First-principles data

* am-InGaZnO4, Zn atom (bonded to 4 O; 3.76 Å from the defect) at an O vacancy (charge 0; the missing O was bonded to 2 Ga and 1 Zn; nearest metals Ga at 1.3 Å, Zn at 1.9 Å, Ga at 2.5 Å, Ga at 3.1 Å and Zn at 3.4 Å): HSE06 on r²SCAN geometries (remark: such values missed their lab check; a learned potential made the glass; the sign means little, as η is near 1) ⁶⁷Zn quadrupole coupling constant (C_Q) 24.1 MHz